Calculated properties

Task: estimate the r2SCAN molecular dynamics result for one impact of a neutral 25 eV He atom on bare W(100) (incident along the normal, on a line that passes 0.93 Å from W at the top and 1.44 Å from W 1.5 Å below the top, slab at 0 K) (remark: one trajectory, not a mean).
Answer: largest depth attained by He along the inward normal from the uppermost host atom (negative above it) 5.47 Å, projectile–W distance of closest approach 1.04 Å and maximum recoil energy E_r,max of W slab atoms 1.73 eV